DFT results

r2SCAN on r2SCAN+rVV10 geometries predicts that the 6-cation-layer rutile (P42/mnm) TiO2(100) slab in vacuum (at -2% biaxial strain, bare) (remark: not checked against measurements; these methods wrongly put other TiO2 phases below rutile) has an energy relative to the bulk rutile (P42/mnm) phase without strain of 286.5 meV per cation and an energy of the equally strained crystal that it was cut from relative to the bulk rutile (P42/mnm) phase without strain of 29.4 meV per cation.